the aqueous cleavage of the Mo-N bond of MoO2(OH)-NHMoO2OH (a cluster model of the oxidised surface of a nitride of Mo) by HF, 3 further explicit waters, etchant at 1 mol/L, a path on which the metal first binds the new group by LC-ωPBE-D3(BJ)/SMD//B3LYP-D4 (remark: this method missed its lab check; the metal has fewer neighbors than in many solids, so may react far more easily than its film; the metal may hold too few waters; ωB97M-V's barriers on metals are below measured ones; forms with a further bridge, which can be much lower, were left out) -> largest free energy barrier at 25 °C measured from the reactants or any preceding minimum 23.9 kJ mol⁻¹, lg(k/s⁻¹) per bond from Eyring theory at 25 °C and c(etchant) = 1 mol/L 8.6
ordered In0.25Al0.75As [P-43m, No. 215], Ba substituting for In, chemically ordered alloy by DFT-HSE06 -> minimum Ba–As interatomic distance in charge state -1 2.97 Å, distance of the Ba atom from the lattice site, charge -1 0.47 Å
Ni3Al [Pm-3m], I migration by the interstitial mechanism, at rest I takes a site of Al and pushes that atom out, under 1 bar of I2, as if the solution stayed dilute and no compound formed by PBEsol + harmonic transition-state theory on rescaled r2SCAN geometries and vibrations (remark: not checked against measurements; run without spin, though r2SCAN would give the crystal moments; the lowest interstitial has a host atom off its site, which may take a high barrier to reach; in the undisturbed crystal it would dissolve less, bind to vacancies much more strongly and perhaps move faster; the small cell strains the interstitial, raising its energy; the small cell strains the saddle, raising its energy; one saddle of the network is mostly a move of host atoms, with an assumed prefactor; reaching this path from the most stable site may cost more) -> log10 P (permeability in atoms/m/s, T = 100 °C) -76.0, log10 P (permeability in atoms/m/s, T = 400 °C) -34.4, log10 P (permeability in atoms/m/s, T = 800 °C) -15.2
net reaction Pt(PF3)4(gas) + 4 O3(gas) → Pt(solid) + 4 POF3(gas) + 4 O2(gas) by rev-vdW-DF2 (remark: this method missed its lab check, putting depositions too far uphill) -> ΔE_elec of reaction -14.67 eV, Gibbs free energy of reaction at 200 °C and 1 bar partial pressure of each gas -16.55 eV, Gibbs free energy of reaction at 300 °C and 1 bar partial pressure of each gas -16.95 eV, Gibbs free energy of reaction at 400 °C and 1 bar partial pressure of each gas -17.32 eV
the gas-phase protolysis RuCl4 + HBr → RuBrCl3 + HCl by ωB97X-D3(BJ) -> reacting H-Br bond distance in reactant 2 1.42 Å, Mayer bond order (MBO) of the reactive H–Br bond in the second reactant 0.99
a Ga vacancy near the interface of SiO2 on the polar faces of Al0.25Ga0.75N, 5.8 Å into the Al0.25Ga0.75N from interface 1, the metal face, (0001), of Al0.25Ga0.75N against SiO2, at a site bonded to 4 N by DFT-r2SCAN (remark: one site in one model; the defect moves or rebonds away from this site; includes a wider rearrangement of the stack; not converged with the cell's size; an unsure charge correction; the same calculation in HSE06 missed its lab check) -> +3/0 CTL relative to the Al0.25Ga0.75N VBM 0.25 eV
α-quartz (SiO2) (0001) with 9.7 geminal silanols per nm² and 2.8 per nm² of added HCl, one impact of a neutral 25 eV Ar atom, incident along the normal, on a line that passes 1.88 Å from Cl 2.1 Å above the top and 0.48 Å from H 0.6 Å above the top, slab at 0 K by PBEsol on r2SCAN geometries (remark: not checked against measurements; one trajectory, not a mean; too near zero to tell its sign) -> total-energy difference, final state (relaxed slab, departed species at rest) minus initial state (undisturbed slab, free projectile) 0.89 eV
gas-phase dissociative electron attachment e⁻ + MgPh2 → MgPh + Ph⁻ by PBE0-D3(BJ)//ωB97X-D3(BJ) (remark: not checked against measurements) -> minimum energy thermochemically required for the reaction at 0 K 1.96 eV
gaseous Sb(SiMe3)Cl2, name: dichloro(trimethylsilyl)antimony by ωB97M-V//ωB97X-D3(BJ) -> change in cation energy upon geometry optimization from the neutral structure -0.49 eV, change in anion energy upon geometry optimization from the neutral structure -1.58 eV
substitution of Si by Mg at the coincidence interface formed by the Si-terminated (111) surface of CoSi2 and the Ta-terminated (0001) surface of WC-type TaN, area per solute 0.86 nm², supercell with 7:12 surface cells, rotation angle 10.9°, in-plane strains in TaN of -2.2% and -2.2% by RPBE (remark: the same calculation in r2SCAN missed its lab check; an idealized interface, with no sites tried inside the TaN; the conductor would break within itself first) -> Rice-Wang embrittlement energy per solute atom, signed negative for embrittlers and positive for cohesion enhancers, solute ending up on the CoSi2 fracture surface 0.03 eV
hafnium dioxide [Pca2_1, No. 29], N-Si pair (N_O–Si_Hf), charge 0, spin 1/2, on the O site with 3 Hf at a mean 2.10 Å, about C1 symmetry, nucleus: N with 1 Si at 1.83 Å and 2 Hf at 2.24 to 2.29 Å, part of the defect and with the most spin by r2SCAN on HSE06 geometries (remark: this charge is never the stable one; the electron may be partly the host's own; in a test radical the isotropic part was over 25% off the all-electron value) -> a_iso(¹⁴N) 51.3 MHz, dipolar hyperfine coupling T of ¹⁴N (A∥ = A_iso + 2T) 38.7 MHz
Zn_Hf near the a-HfO2/a-In3GaZn2O8 interface, at a depth of 2.5 Å in amorphous HfO2 from interface 2, 7-fold coordinated by O by DFT-HSE06 (remark: one site in one model; includes a wider rearrangement of the stack; involves a charge at which the stack's own anions bond to each other; this method missed its lab check) -> effective correlation energy U (negative for negative-U behavior), charge state -1 -1.11 eV
single-electron reduction of the [Ru(C2H6O7P2)(H2O)4]⁺ cation to its neutral form in water, ligand, in any protonation state: 1-hydroxyethane-1,1-diphosphonate by PBE0-D3(BJ)/SMD//B3LYP-D4 with no outer waters and a literature proton hydration energy (remark: the same calculation in ωB97M-V/SMD missed its lab check; the method's mean absolute error on like measurements is 0.38 V) -> standard reduction potential vs. SHE 0.07 V
amorphous oxide of Ga and Zn in the atomic ratio 5:1, Ga atom (bonded to 4 O; 3.67 Å from the defect) at an O vacancy (charge 0; the missing O was bonded to 3 Ga; nearest metals Ga at 1.6 Å, Ga at 1.7 Å, Ga at 2.3 Å, Ga at 3.2 Å and Ga at 3.3 Å) by HSE06 on r2SCAN geometries (remark: such values missed their lab check; a learned potential made the glass; includes a lasting rearrangement of the glass) -> C_Q(⁷¹Ga) -27.7 MHz
the reaction 2 Ni(dmap)2(g) + SiH3CH3(g) → Ni2Si(s) + 2 Hdmap(g) + 2 CH3N(CH3)CH2C(CH3)O(g) + 3/2 H2(g) + CH3(g), Hdmap: 1-dimethylamino-2-propanol, dmap: 1-dimethylamino-2-propoxide by RPBE//rev-vdW-DF2 (remark: this method missed its lab check, putting depositions too far uphill) -> ΔE_elec of reaction -0.65 eV, Gibbs free energy of reaction at 200 °C and 1 bar partial pressure of each gas -4.19 eV, Gibbs free energy of reaction at 300 °C and 1 bar partial pressure of each gas -4.86 eV, Gibbs free energy of reaction at 400 °C and 1 bar partial pressure of each gas -5.53 eV
amorphous In-Ga-Zn oxide (In:Ga:Zn = 1:2:1), Zn atom (bonded to 4 O; 2.87 Å from the defect) at interstitial H (charge +1; as a hydroxyl; nearest metals In at 2.6 Å, Zn at 2.7 Å, In at 2.8 Å, Zn at 2.9 Å and In at 3.0 Å) by DFT-r2SCAN (remark: such values missed their lab check; a learned potential made the glass; the sign means little, as η is near 1) -> nuclear quadrupole coupling constant C_Q of ⁶⁷Zn 15.0 MHz, electric-field-gradient (EFG) asymmetry η 0.99
hydroxylated alpha-Al2O3(1-102), 4.1 terminal OH nm⁻² and 4.1 bridging OH nm⁻², ordered monolayer of the aminosilane C12H29NSi (O-H* + R-SiMe2(NMe2) → O-SiMe2R* + HNMe2, R = octyl) by BEEF-vdW on rev-vdW-DF2 geometries (remark: this kind of calculation missed its lab check) -> energetically most favourable coverage on a per-molecule basis, of 2.05 and 2.74 2.05 molecules/nm²
interstitial H in a stack of amorphous SiO2 between TaN(001) electrodes with 4.0 more O per nm², 3.2 Å inside the electrode from interface 1, 8.0×10¹³ per cm² by LAK (remark: one site in one model) -> net atomic charge of H from Bader analysis -0.56 e
amorphous indium gallium zinc oxide with an atomic ratio of In:Ga:Zn = 2:3:1, O atom (bonded to 1 In and 2 Ga; to 3 Ga without the defect; 3.76 Å from the defect) at interstitial H (charge -1; as a hydroxyl; nearest metals Ga at 2.1 Å, Ga at 2.3 Å, In at 2.4 Å, Zn at 2.7 Å and Zn at 3.2 Å) by DFT-r2SCAN (remark: not checked against measurements; a learned potential made the glass; the structure isn't a minimum in HSE06; metals trap two of the electrons, and in HSE06 such forms are almost never as stable as charge +1; without the cell's charged background, about 0.2 eV higher per unit of positive charge; with the core hole its sign may differ) -> O 1s binding energy shift without final-state effects, relative to the O average in the defect-free film 0.02 eV, O 1s binding energy shift in the initial-state approximation, relative to the same atom without the defect -0.53 eV
gaseous Cr(acac)2, name: bis(acetylacetonato)chromium by binary-encounter-Bethe (BEB) theory on G0W0 levels//ωB97X-D3(BJ) (remark: not checked against measurements) -> peak electron-impact TICS 36.4 Å², peak position of the electron-impact ionization cross section 80 eV
polar Pca2₁ phase of ZrO2 with 6.25 cat.% Ca and 6.25 cat.% Mo, cell and ions relaxed to zero stress, single Zr28Ca2Mo2O64 SQS cell by DFT-r2SCAN (remark: not checked against measurements) -> calculated energy band gap (counting any defect levels) 2.31 eV
reaction Hf(N(CH3)2)2(Cp)* → Hf(N(CH3)2)2* + (Cp)* on Si-terminated HfSi(210) (axes b < c < a) by harmonic transition-state theory on rev-vdW-DF2 (remark: this method missed its lab check on barriers; DFT didn't follow the whole path) -> log10 kf(200 °C) in s⁻¹ -0.1, log10 kf(300 °C) in s⁻¹ 2.4, log10 kf(400 °C) in s⁻¹ 4.3, log10 of the backward rate constant in site⁻¹ s⁻¹ at 300 °C and unit coverages 7.4
RhAl [Pm-3m], dissolved Ta, rich limits set by the pure elements or spontaneous vacancies, ignoring other compounds by RPBE on r2SCAN geometries (remark: the same calculation in r2SCAN missed its lab check; this route is in doubt) -> equilibrium activation energy for diffusion by the Rh vacancy mechanism, relative to its most stable site (Rh-rich limit) 7.84 eV, Al-rich equilibrium activation enthalpy of diffusion via V_Rh, with its most stable site as the zero of energy 3.11 eV
Al(N(CH3)2)Cp adsorbed on Al-terminated Ni2Al3(10-11) by rev-vdW-DF2 -> nearest-neighbour distance from adsorbate Al to surface Al 2.65 Å, shortest adsorbate-to-substrate N–Al bond distance 2.01 Å, shortest adsorbate-to-substrate C–Al bond distance 2.07 Å, Al–N bond length in the adsorbate 1.99 Å, C–N bond length in the adsorbate 1.48 Å, max. C-C bond length (adsorbate) 1.57 Å
aqueous species In(C6H4O2)3³⁻, octahedral, singlet, ligand bound by 6 phenolic O; ligand, in any protonation state: catecholate by ωB97M-V/SMD//B3LYP-D4 with 12 explicit outer waters -> summed IAO partial charge of the outer waters -0.72 e
single Ti atom adsorbed on Cu(111) at a biaxial strain of −1.5% by DFT-PBEsol (remark: not checked against measurements) -> lowest-barrier direction's hop activation energy 0.010 eV
amorphous indium gallium zinc oxide with an atomic ratio of In:Ga:Zn = 1:3:6, In atom (bonded to 5 O; 2.81 Å from the defect) at an O vacancy holding two H (charge 0; as two H on metals; the missing O was bonded to 3 In and 1 Zn; nearest metals Zn at 2.3 Å, In at 2.3 Å, In at 2.4 Å, In at 2.5 Å and In at 3.0 Å) by DFT-r2SCAN (remark: not checked against measurements; a learned potential made the glass; with the core hole its sign may differ) -> In 1s binding energy shift without final-state effects, relative to the In average in the defect-free film -0.15 eV, In 1s binding energy shift in the initial-state approximation, relative to the same atom without the defect -0.03 eV
ordered In0.75Al0.25As [P-43m, No. 215], Ca substituting for In, chemically ordered alloy by r2SCAN+rVV10 with HSE06 band edges + a polaron self-interaction correction (remark: spin-orbit coupling matters here, and is left out; may be too deep; this method missed its lab check) -> (0/-) CTL above the VBM 0.13 eV, (0/-) CTL below the CBM 0.91 eV
reduced-density amorphous InGaZnO4 (ρ = 5.53 g cm⁻³), In atom (with a share of the trapped electrons; neighbours O at 2.12, 2.14, 2.15 and 2.22 Å; nearest metal In at 2.81 Å; 2.49 Å from the defect) at an O vacancy holding one H (charge -1; as H on metal; the missing O was bonded to 3 In and 1 Zn; nearest metals Zn at 2.1 Å, In at 2.3 Å, In at 2.5 Å, In at 2.5 Å and In at 2.8 Å) by LAK on r2SCAN geometries (remark: such values missed their lab check, which had only other elements; a learned potential made the glass; it may ionize in a larger cell; metals trap two of the electrons, and in HSE06 such forms are almost never as stable as charge +1) -> ¹¹⁵In NMR quadrupolar coupling parameter C_Q 285 MHz, electric-field-gradient (EFG) asymmetry η 0.53
the reaction AlI2* + CuCl* → AlClI2* + Cu* on Al/Cu-terminated η2-CuAl(001) (axes b < c < a) by RPBE//rev-vdW-DF2 -> barrier height from the separately adsorbed reactants 0.34 eV
CO on bare germanium(111), (2×2) with adatoms and rest atoms, molecular adsorption, coverage 0.60 nm⁻² by ωB97M-V//r2SCAN+rVV10 (remark: the same calculation in r2SCAN+rVV10 missed its lab check; at best metastable, as a reacted form is lower in r2SCAN+rVV10) -> adsorption energy, defined as E(adsorbate/surface) − E(surface) − E(free adsorbate) -0.20 eV
CHC(CF3)(O)O(ads) on Ir(100) by optB88-vdW//rev-vdW-DF2 (remark: the same calculation in rev-vdW-DF2 missed its lab check) -> reaction energy of formation from gaseous CH4, H2O, HF and H2 4.82 eV